First-principles data

r2SCAN+rVV10 gives the band of the skeletal bend at N bonded to two C and Hf (mixed with the Hf-N stretch of N bonded to two C and Hf; bend of OH bonded to Hf and Zr; one mode per cell) at the reacting site after the step Zr-O-H* + Hf(NMe2)4 → Zr-O-Hf(NMe2)3* + HNMe2 (earlier: ZrCl4 binds at O-H and loses Cl as HCl, then H2O replaces the grafted group's Cl with OH, releasing HCl (three times)) on (101) surface of α-cristobalite SiO$_{2}$ with 4.9 Q³ silanols/nm² (A$_{cell}$ = 1.6 nm²) (remark: not checked against measurements; the product may have lower forms) a surface-normal component of the infrared intensity per cell of 7.5 km/mol.
GGA-PBEsol predicts that the band of the antisymmetric Hf-O stretch of O bonded to three Hf (mixed with the symmetric Hf-O stretch of OH bonded to two Hf; the 3rd highest in wavenumber of 3 such; one mode per cell) at the reacting site after the step O-H* + HfCl4 → O-HfCl3* + HCl on hydroxylated monoclinic HfO2(001), with 7.6 bridging OH per nm² (1.1 nm² cell) (remark: not checked against measurements; the product may have lower forms; less sure, as it couples to atoms that were held; rough, from few k-points) has an IR band intensity per simulation cell (sum over both field directions parallel to the surface) of 9.2 km/mol.
GGA-PBEsol gives the band of the Si-N stretch of NH2 bonded to Si (2 modes per cell) at the reacting site after the step N-H* + Si(nPr)Cl3 → N-Si(nPr)Cl2* + HCl on (0001) surface of β-Si$_{3}$N$_{4}$ bearing 6.0 NH$_{2}$ and 6.0 NH per square nanometer (A$_{cell}$ = 1.5 nm²) (remark: not checked against measurements; the product may have lower forms; rough, from few k-points) an IR band intensity per simulation cell (sum over both field directions parallel to the surface) of 260 km/mol.
rev-vdW-DF2 gives the band of the antisymmetric Si-C stretch of CH3 bonded to Si (mixed with the rock of CH3 bonded to Si; the lower in wavenumber of 2 such; one mode per cell) at the reacting site after the step SiMe3Cl → SiMe3* + Cl* on p(2×2) buckled-dimer reconstruction of clean Si(100) (A$_{cell}$ = 1.2 nm²) (remark: not checked against measurements; the product may have lower forms) a surface-normal component of the infrared intensity per cell of 0.5 km/mol.
r2SCAN+rVV10 predicts that the band of the Si-O stretch of O bonded to Ga and Si (mixed with the Ga-O stretch of O bonded to Ga and Si; one mode per cell) at the reacting site before the step O-SiH2(NHtBu)* + H2O → O-SiH2(OH)* + tBuNH2 (earlier: SiH2(NHtBu)2 binds at O-H and loses NHtBu as tBuNH2) on amorphous InGaZnO$_{4}$ with 6.9 OH/nm² (A$_{cell}$ = 1.2 nm²) (remark: not checked against measurements; one small patch, and a learned potential made the glass) has a surface-normal component of the infrared intensity per cell of 11 km/mol.
GGA-PBEsol predicts that the band of the umbrella of CH3 bonded to Pt (the higher in wavenumber of 2 such; one mode per cell) at the reacting site after the step Pt(MeCp)Me3 → C9H15Pt* + H* (Pt(MeCp)Me3 dissociates at a C-H bond of the ring's methyl) on (2×2)-O/Ru(0001), 0.25 ML in hcp hollow sites (A$_{cell}$ = 1.0 nm²) (remark: not checked against measurements; the product may have lower forms) has a surface-normal component of the infrared intensity per cell of 22 km/mol.